First-principles data

Within HSE, CaHfO3 (Cmcm) is found to have a calculated band gap of 4.74 eV.

Within TM, orthorhombic Zr2PtPd (Cmmm, #65) (lattice parameters set to Ti2PtPd values) is found to have a calculated band gap of 0.00 eV.

Within HSE, rhombohedral barium hexafluorotitanate (R-3m, #166) (under uniaxial strain of +2.4% in the [11-20] direction, other dimensions fixed) is found to have a calculated band gap of 6.72 eV.

orthorhombic ordered RhCd0.5Mg1.5 (Cmmm, #65) was studied in DFT-LDA, where its calculated band gap equals 0.00 eV.

When unstrained CdS (hexagonal (greenockite)) is measured, the band gap is 2.42 eV (direct). rock-salt cadmium sulfide (uniaxial strain ε = +4.5% along [001]) was studied in HSE, where its calculated band gap equals 1.00 eV.

hexagonal silicon disulfide (P6322, #182) was studied in DD-PBE0, where its calculated band gap equals 2.98 eV.

Within GGA-PBEsol, monoclinic lutetium pyrogermanate (C2/m, #12) (lattice parameters set to Sc2Ge2O7 values) is found to have a calculated band gap of 3.97 eV.

Within AM05, Sr2FeAgO6 (R-3) is found to have a calculated band gap of 0.00 eV.

tetragonal Cd4SbAsBr2 (I-4, #82) was studied in DFT-LDA, where its calculated band gap equals 0.27 eV.

trigonal In3Ga3P5As (P3m1, #156) was studied in HSE12, where its calculated band gap equals 1.33 eV.

hexagonal Mg4IrAuSn2 (P-6m2, #187) was studied in HISS, where its calculated band gap equals 0.00 eV.

Within GW (G₀W₀@r2SCAN), tetragonal Rb2AlH5 (P4/mmm, #123) is found to have a calculated band gap of 4.64 eV.

Within r2SCAN+D3(BJ), Cs2TaOCl5 (I4mm) is found to have a calculated band gap of 3.11 eV.

tetragonal Ba2ZrGeO6 (P4/mmm, #123) (lattice parameters set to Ba2ZrSnO6 values) was studied in HSE, where its calculated band gap equals 2.75 eV.

Within r2SCAN+rVV10, rhombohedral MoRu4Co (R3, #146) (biaxial ε∥ = +0.8%, (0001) plane) is found to have a calculated band gap of 0.00 eV.

Within HSE12s, tetragonal SrZn2GaSi (I4mm, #107) (uniaxial strain ε = +1.6% along [100]) is found to have a calculated band gap of 0.00 eV.